Computed values

Crystal	Symmetry	Case	Theory	Remark	Result
baddeleyite-type HfO₂	-	tungsten–vacancy complex (W(Hf)–V(O)), charge -1, spin 3/2, on the O site with 3 Hf at a mean 2.08 Å, about C1 symmetry	PBEsol on HSE06 geometries	-	integrated spin density summed over all Hf sites 0.35 electrons; integrated spin density summed over all O sites 0.69 electrons; integrated spin density summed over all W sites 1.96 electrons
ordered Hf₀.₅Zr₀.₅O₂	Pc	scandium–silicon complex (Sc(Hf)–Si(Hf)), polar orthorhombic phase, Hf and Zr in alternate (001) planes, charge 0, spin 1/2, about C1 symmetry	HSE06	a lower, rearranged state exists	integrated spin density summed over all Hf sites 0.00 electrons; integrated spin density summed over all O sites 1.02 electrons; integrated spin density summed over all Sc sites 0.00 electrons; integrated spin density summed over all Si sites -0.01 electrons; integrated spin density summed over all Zr sites -0.01 electrons